Simulation summary

compound, space group, functional, result
Ni3TlAs, P-6m2, "a learned potential, quasi-harmonic to first order, on a structure that the potential relaxed and DFT didn't", "direction-averaged linear CTE at room temperature (MLIP) 16.7 10⁻⁶/K; thermodynamic Grüneisen parameter at room temperature computed with a machine-learned interatomic potential 2.47; thermal pressure coefficient at room temperature from a machine-learning potential 6.72 MPa/K; MLIP-predicted coefficient of thermal expansion α_a at room temperature 14.1 10⁻⁶/K; linear thermal expansion coefficient along the b axis at room temperature from a machine-learned potential 14.1 10⁻⁶/K; α_c (300 K, MLIP) 22.0 10⁻⁶/K"
Ti2AlB2, R-3m, r²SCAN+rVV10, ρ_calc 3.99 g/cm^3; signed distance to the hull of all other phases (positive above) 68 meV atom⁻¹; cohesive energy (E_coh) 6.02 eV per atom; electronic DOS g(E_F) 0.28 per eV per atom
ThH2Br2, P63mc, optB86b-vdW, net magnetic moment μ 0.00 Bohr magnetons per atom
Cs3OBr, P63/mmc, r²SCAN+rVV10, atomic volume 36.0 Å3/atom